conversion of [Sn(NH2OH)(H2O)4]²⁺ to [Sn(NH2OH)2(H2O)2]²⁺ in water with uptake of one NH2OH and loss of 2 H2O, ligand, in any protonation state: hydroxylamine | r2SCAN-D4/SMD//B3LYP-D4 with no outer waters (remark: the same calculation in ωB97M-V/SMD missed its lab check; the method's mean absolute error on like measurements is 10.1 log units) | log10 of the binding constant at 25 °C: 4.7
InGaZnO4 in P2/m, Li on Zn's site next to Mg on Zn's site, Ga and Zn ordered in rows, charge 0, spin 1/2, about C1 symmetry, nucleus: Mg with 5 O at 1.97 to 2.17 Å, part of the defect, 4.1 Å from the atom with the most spin | DD-PBE0 on HSE06 geometries (remark: the isotropic part lacks core polarization) | isotropic ²⁵Mg hyperfine coupling a: 0.14 MHz | axial ²⁵Mg hyperfine coupling b (A∥ = a + 2b): -0.07 MHz
Hf in P6_3/mmc, Os substituting for Hf at the I2 intrinsic stacking fault on (0001) | RPBE on r2SCAN geometries (remark: not checked against measurements; a lower structure may be missing) | segregation energy (on the site nearest the fault plane, negative if bound): 0.004 eV | segregation energy (on the lowest site near the fault, negative if bound): -0.167 eV
Si–O bond-breaking reaction of the OH⁻ anion with the titanium silicate cluster Si(OH)3-OTi(OH)3 in water, microsolvated by 3 extra waters, 1 mol/L etchant, associative route | ωB97M-V/SMD//B3LYP-D4 (remark: this method missed its lab check; the metal has fewer neighbors than in many solids, so may react far more easily than its film; the metal may hold too few waters; forms with a further bridge, which can be much lower, were left out) | gas-phase electronic part of the Gibbs energy barrier at 25 °C: 105.3 kJ/mol | continuum solvation part of the Gibbs energy barrier at 25 °C: -41.9 kJ/mol | zero-point part of the Gibbs energy barrier at 25 °C: -3.4 kJ/mol | thermal enthalpy part of the Gibbs energy barrier at 25 °C: -1.0 kJ/mol | entropic (-TΔS) part of the Gibbs energy barrier at 25 °C: 2.0 kJ/mol
F-terminated amorphous HfO2 (6.7 F nm⁻²), C atom (bonded to 3 H and C; C-C 1.53 Å) of intact adsorbed Ru(EtCp)2, surface concentration Γ = 0.84 nm⁻² | PBEsol ΔSCF on r2SCAN+rVV10 geometries (remark: its lab check passed, but had no case like this; one small patch, and a learned potential made the glass; the surface is metastable, as it has a lower form) | core-level C 1s binding energy (from the vacuum level of the adsorbate-free surface, calibrated to one measured line): 290.23 eV
amorphous In-Zn-O with In:Zn = 1:3, O atom (bonded to 2 In and 2 Zn; 3.31 Å from the defect) at interstitial H (charge -1; as H on metal; nearest metals Zn at 1.6 Å, In at 1.9 Å, Zn at 2.7 Å, Zn at 3.0 Å and Zn at 3.1 Å) | r2SCAN (remark: such values missed their lab check; a learned potential made the glass; usually not the lowest form at this charge) | quadrupole coupling C_Q of ¹⁷O: 1.92 MHz | field-gradient asymmetry η: 0.74
a-In–Ga–Zn–O with cation ratio In:Ga:Zn = 1:4:1, O atom (bonded to 3 Ga; 3.69 Å from the defect) at an O vacancy holding two H (charge +2; as one H on metal and a hydroxyl; the missing O was bonded to 3 Ga and 1 Zn; nearest metals Ga at 1.8 Å, Ga at 2.0 Å, Ga at 2.4 Å, Zn at 2.7 Å and Ga at 3.5 Å) | HSE06 on r2SCAN geometries (remark: such values missed their lab check; a learned potential made the glass) | quadrupole coupling C_Q of ¹⁷O: 5.53 MHz
ordered GeSe0.75S0.25 in P-1, Mo substitutional on Ge, ordered alloy, Wyckoff position 2i with 1 S and 2 Se neighbors at an average distance of 2.53 Å | HSE06 | distance from the Mo atom to its nearest neighbour, S (charge +1): 2.43 Å | displacement of the Mo atom from the lattice site (charge +1): 0.75 Å | distance from the Mo atom to its nearest neighbour, S (charge 0): 2.46 Å | displacement of the Mo atom from the lattice site (charge 0): 0.83 Å | distance from the Mo atom to its nearest neighbour, S (charge -1): 2.47 Å | displacement of the Mo atom from the lattice site (charge -1): 0.90 Å
unsupported (11-20) slab of corundum-type α-Ga2O3 (space group R-3c) containing 10 cation layers, Miller indices referred to a 5.0 × 5.0 × 13.4 Å cell, clean surface | one-shot HSE06 on r2SCAN+rVV10 orbitals and geometries (remark: this method missed its lab check; the k-mesh can miss a band edge) | ionisation energy (from the bulk band edge, mean of both faces): 9.10 eV
[Ti(C2H6O7P2)(H2O)4]+ in water, octahedral, doublet, ligand bound by 2 phosphoryl O, protonated at alcohol O and phosphoryl O ×2; ligand, in any protonation state: 1-hydroxyethane-1,1-diphosphonate | B3LYP-D4/C-PCM with no outer waters | highest harmonic wavenumber: 3820 cm-1
rearranged form of amorphous SiO2 with OH, then modified (added HCl: 0.7 per nm²), recoil ejection of HCl from the surface, kick along the outward normal to the group HCl as a whole, which has no covalent bonds to the surface and whose Cl lies 0.22 Å below the highest atom, 1.45 nm² cell at 0 K | r2SCAN molecular dynamics (remark: not checked against measurements; a learned potential made the glass) | threshold recoil energy: 0.490 eV | ratio of the threshold recoil energy to the frozen-atom removal energy: 1.01
glassy GeSe2, one Xe atom, most stable site in a single supercell, center 3.56 Å from the nearest unperturbed host atom, shortest guest–host distance d(Xe–Se) = 3.78 Å, static | r2SCAN+rVV10 (remark: a learned potential made the glass) | harmonic wavenumber of the guest with the glass held still (highest mode): 60 cm-1 | harmonic wavenumber of the guest with the glass held still (2nd highest mode): 40 cm-1 | harmonic wavenumber of the guest with the glass held still (3rd highest mode): 20 cm-1
a-In–Ga–Zn–O with cation ratio In:Ga:Zn = 4:1:1, O atom (bonded to 3 In and 1 Ga; 3.12 Å from the defect) at an O vacancy with one H 2.6 Å away (charge -1; as H on metal; the missing O was bonded to 3 In and 1 Zn; the metals nearest to the vacant site are Ga at 1.7 Å, In at 1.7 Å, In at 2.5 Å, In at 2.9 Å and Zn at 3.2 Å) | r2SCAN (remark: not checked against measurements; a learned potential made the glass; metals trap two of the electrons, and in HSE06 such forms are almost never as stable as charge +1; without the cell's charged background, about 0.2 eV higher per unit of positive charge; with the core hole its sign may differ) | initial-state O 1s binding-energy shift (relative to its element's mean in the defect-free film): 0.19 eV | initial-state O 1s binding-energy shift (relative to the same atom without the defect): 0.05 eV
surface reaction SiHCl3* → SiHCl2* + Cl* on the silicon-terminated (111) face of C54-phase TiSi2 at an initial N(CH3)2 coverage of 3.7 per nm², surface cell area 1.36 nm² | r2SCAN+rVV10//rev-vdW-DF2 (remark: the same calculation in rev-vdW-DF2 missed its lab check on clean surfaces' barriers; the layer rearranges into a higher form than its reference, and a lower one may exist; the barrier may be too high, as the path starts above the reactants' lowest state; the surface itself rearranges; only an estimate, as no saddle converged) | reverse activation barrier from the separately adsorbed products: 1.40 eV
substitutional Nb on the Ta site in amorphous Ta75Si25, averaged over the different sites | r2SCAN (remark: a learned potential made the glass) | Bader charge of Nb: 0.41 e | Bader volume of Nb: 15.5 Å³ | magnetic moment of Nb: 0 μB | distance from Nb to its nearest atom: 2.50 Å
a single Au adatom on Ir(110) | transition-state theory on r2SCAN+rVV10 with PBEsol's prefactor (remark: this method missed its lab check on barriers; the program warned about an electronic state; the slab's magnetism may be an artefact) | rate per path of hopping in the easiest direction (25 °C): 4400 s⁻¹ | rate per path of hopping in the easiest direction (100 °C): 240000 s⁻¹ | rate per path of hopping in the easiest direction (250 °C): 2.2e+07 s⁻¹ | rate per path of hopping in the easiest direction (400 °C): 2.7e+08 s⁻¹